Simulation summary

Ge3 O8 Sn1 (#10) was studied in r2SCAN+rVV10, where its enthalpy of formation equals -1.88 eV/atom.
the calcium silver silicide CaAgSi3 (#107) was studied in DFT-r2SCAN (remark: doubtful), where its unscreened plasma frequency along c equals 2.478 eV and its (ρλ)_c equals 60.96 10⁻¹⁶ Ω m².
Within SCAN, intermetallic MnAlPb (#62) is found to have a largest atomic spin magnetic moment of 3.703 μB.
Heusler TiFe2Sn (Fm-3m) (+5.4% shear strain between [001] and [110]) was studied in WC, where its density of electronic states g(E) within roughly 0.2 eV on either side of the Fermi level equals 0.260 states/eV per atom and its average electron speed at the Fermi level equals 1.533 10⁵ m/s.
Within DFT-PBEsol, the scandium indium aluminum nitride ScInAl2N4 (#115) (under biaxial strain of +2.4% in the (001) plane) is found to have an E_strain of 7.303 meV per atom and an avg. in-plane stress (+ = tension) of 3.760 GPa.
Within DFT-r2SCAN, SiSn (Fmmm) is found to have a cell volume per atom of 28.5 Å³/atom.
K4Na2AsP (P-6m2) was studied in DFT (LDA), where its cell volume per atom equals 28.8 Å³/atom.
Within DFT-r2SCAN, Cd2ICl3 (Cm) is found to have a hole conductivity effective mass (directional harmonic mean) of 0.708 mₑ.
Within DFT-r2SCAN, the cadmium lead selenide Cd3PbSe4 (#221) is found to have a cell volume per atom of 24.6 Å³/atom.
Within DFT-HSE06, Ca1 Ga2 Se2 Te2 (#66) is found to have a calculated bandgap energy of 1.80 eV.
intermetallic Ca6Cu2AuBi3 (#71) was studied in DFT-r2SCAN (remark: without LO-TO splitting), where its top zone-centre optical mode equals 192 cm⁻¹.
the rubidium copper sulfide RbCuS (#139) (initial space group I-4m2) was studied in DFT-r2SCAN (remark: without LO-TO splitting), where its top zone-centre optical mode equals 414 cm⁻¹.
Cu1 N2 S2 Sc3 (#115) was studied in LAK, where its calculated direct band gap equals 1.872 eV.
intermetallic TiHfNi (#69) (in the TiTaNi lattice) was studied in optPBE-vdW, where its density of electronic states g(E) within roughly 0.2 eV on either side of the Fermi level equals 1.082 states/eV per atom.
Within PET-OMat-S (machine-learned potential), intermetallic WFe2Ni (#123) (at 7.5 gigapascals) (remark: without LO-TO splitting) is found to have a top zone-centre optical mode of 290 cm⁻¹.
the silver actinium lanthanum selenide Ag2AcLaSe4 (#10) was studied in DFT-HSE06, where its calculated bandgap energy equals 2.52 eV.
Within BEEF-vdW, Mo1 Se1 Te1 (#164) is found to have a cell volume per atom of 24.1 Å³/atom.
Po3SeS5 (P1) was studied in HSE06+D3(BJ) (remark: doubtful), where its electron effective mass equals 0.47 mₑ.
Ag3 Ge1 S4 (#121) was studied in DFT (LDA), where its density of electronic states g(E) within roughly 0.2 eV on either side of the Fermi level equals 0.644 states/eV per atom.
Within MGGAC, Fr2Rb3KH6 (Cm) (remark: doubtful) is found to have an electron effective mass of 0.52 mₑ.
Within PET-OMat-S (machine-learned potential), intermetallic ScLa2Ga3 (#123) is found to have a C44 of 41.99 GPa, a Poisson's ratio (Voigt–Reuss–Hill average) of 0.316, a speed of sound (longitudinal, polycrystalline) of 3.842 km s⁻¹, a speed of sound (shear waves, polycrystal) of 1.992 km s⁻¹ and a θD from elastic constants of 229.9 K.
Within DFT-HSE06, the silver boride Ag3B (#182) is found to have a density of electronic states g(E) within roughly 0.2 eV on either side of the Fermi level of 0.124 states/eV per atom.
Within DFT-HSE06, intermetallic Sc2RuIr (#123) (in the Sc2RuNi lattice) (remark: doubtful) is found to have a density of electronic states g(E) within roughly 0.2 eV on either side of the Fermi level of 0.312 states/eV per atom.
Within HISS, Ge1 I6 Na2 Sn1 (#146) (remark: doubtful: this method may have relaxed the cell to another structure than the given one) is found to have a lowest optical phonon frequency at Γ (imaginary shown as negative) of 21.98 cm⁻¹.